hydroxylated monoclinic HfO2(001) surface (7.6 bridging OH/nm²), surface O atom (bonded to Mo of the adsorbate; 4.3 Å above the adsorbate-free surface's top heavy atom) beside reacted MoF6 (split into F5MoO (with O from the slab, on Hf) and F (on Hf)), coverage 0.95 per nm² | HSE06 ΔSCF on r²SCAN+rVV10 geometries (remark: its lab check passed, but had no case like this; other products may be lower; less sure, as electrons probably drifted into a level that the hole pulls down) | binding energy Eb of the oxygen 1s level with respect to the vacuum level of the surface without adsorbates (calibrated to one measured line) 537.76 eV | O 1s chemical shift referenced to the substrate's own O 1s line 2.45 eV
amorphous In-Zn mixed oxide with a molar In-to-Zn ratio of 2:1, O atom (bonded to 3 In and 1 Zn; 3.79 Å from the defect) at interstitial H (charge -1; as H on metal; nearest metals In at 1.8 Å, In at 1.9 Å, In at 3.0 Å, In at 3.4 Å and Zn at 3.7 Å) | r2SCAN (remark: such values missed their lab check; a learned potential made the glass; usually not the lowest form at this charge; includes a lasting rearrangement of the glass) | NQCC C_Q for ¹⁷O 2.06 MHz | EFG asymmetry parameter η 0.45
supported Fe_5 cluster on bare RuO2(110), unreacted with the surface | r²SCAN+rVV10 (remark: this method missed its lab check; rests on an intact structure that is metastable against reacting with the surface; the slab's magnetism may be an artefact) | ΔE(upright or heaped − flat-lying) 0.27 eV
a single Nb adatom at a B step (with a triangular microfacet) of Au(111) | transition-state theory on RPBE with r²SCAN+rVV10's prefactor (remark: the same calculation in r2SCAN+rVV10 missed its lab check on barriers) | rate constant k(25 °C) per path for terrace hops 7.4e+09 s⁻¹ | rate constant k(100 °C) per path for terrace hops 2.4e+10 s⁻¹ | rate constant k(250 °C) per path for terrace hops 8.9e+10 s⁻¹